lutetium magnesium aluminum oxide (Lu$_{4}$MgAl$_{6}$O$_{16}$) (C2/m, No. 12) by r2SCAN -> total magnetic moment per atom 0.00 μ_B/atom
Sc2Hf3N6 (C2/m) by r2SCAN -> K$_{0}$ 198 GPa
rhodium vanadium oxide (RhVO$_{4}$) (I4$_{1}$md, No. 109) by r2SCAN+U -> average volume per atom 10.1 Å^3/atom
manganese vanadium oxide (MnV$_{2}$O$_{3}$) (Cmcm, No. 63) by r2SCAN -> total magnetic moment per atom 0.00 μ_B/atom
CuAu3Sb4P8F48 (P1) by HSE06+D3 -> computed energy gap including spin-orbit interaction 4.72 eV, mass per unit volume 3.71 g/cm^3, energy relative to competing phases 142 meV per atom
Mg5Pt11Ge2 (P4/mmm), (115) surface by r2SCAN -> E$_{surf}$ 1.42 J/m^2
BrF$_{5}$Sc$_{2}$ (P4/mmm, No. 123) by r2SCAN -> energy relative to competing phases 23 meV per atom
intermetallic NbRhPd$_{2}$ (I4/mmm, No. 139) by r2SCAN -> K$_{0}$ 232 GPa